epsilon-H2Ti, biaxial ε_∥ = +1%, (110) plane
functional: r2SCAN
remark: without LO-TO splitting
highest Γ-point phonon frequency: 1395 1/cm

MoS6TaW (P3m1), biaxial ε_∥ = -1.5%, (0001) plane
functional: LDA
density of states N(E) averaged over approximately E_F ± 0.2 eV: 0.263 states/eV per atom

InAu7O4 (C2/m), +3% biaxial strain in the (100) plane
functional: PBE
remark: doubtful
computed E_gap: 0.47 eV

GaInAsSb (P3m1)
functional: PET-OMAD-S (machine-learned potential)
mean atomic volume: 28.4 Å^3/atom

O6Si2Ti (C222), pressure: 2 GPa
functional: LDA
computed direct band gap: 4.314 eV

BiSbSeTe2 (P2/m)
functional: MACE-MPA-0+D3(BJ) (machine-learned potential)
G_H: 17.96 GPa
Hill-averaged Young's modulus: 45.84 GPa
maximum zone-centre phonon frequency ω_max of the modelled cell: 173.5 1/cm
relative energy E_rel (reference: P21/m ordering): -1.202 meV/atom

ordered Ga0.4Al0.6P (Imm2)
functional: RPBE
computed direct band gap: 1.786 eV

ordered In0.5Ga0.5Se, 2D slab, -1% uniaxial strain along the shortest lattice vector
functional: HSE06@PBE
remark: doubtful
E_vac − E_CBM: 4.00 eV